Calculated properties

RPBE gives the Σ3 (11-1)/(-1-15)[1-10] asymmetric tilt grain boundary in fcc Cu (tension ⊥ GB, T = 0 K, fixed lateral cell, 39-site bicrystal, min. width 2.5 Å, GB–GB distance 14 Å, E_cut 450 eV, ε vs. clean bicrystal length, tension > 0) a stress along the loading direction at 0% strain of -0.3 GPa, a stress along the loading direction at 3% strain of 4.3 GPa, a stress along the loading direction at 6% strain of 8.0 GPa, a stress along the loading direction at 9% strain of 10.8 GPa, a stress along the loading direction at 12% strain of 12.1 GPa and a stress along the loading direction at 15% strain of 13.2 GPa.
DFT-PBEsol predicts that a perfect crystal of CsCl-type NiAl ((112) planes pulled apart along their normal at 0 K, in-plane lattice constrained, no shear, smallest repeat cell with slip ruled out, positive for tension) has a stress along the loading direction at 30% strain of 27.8 GPa, a stress along the loading direction at 33% strain of 27.5 GPa and a stress along the loading direction at 36% strain of 27.2 GPa.